{"compound": "reaction O2* → 2 O* on Ru(0001) precovered with 1.3 dmbd per nm²", "system": "1.59 nm² cell, dmbd: 2,3-dimethylbutadiene", "method": "RPBE//rev-vdW-DF2", "remark": "an adsorbed state may be short-lived", "activation barrier from the adsorbed reactant [eV]": 0.03}